DFT results

r²SCAN predicts that La4Ag2MgGa (R-3m, #166) has a formation energy from the elements of -0.32 eV/atom.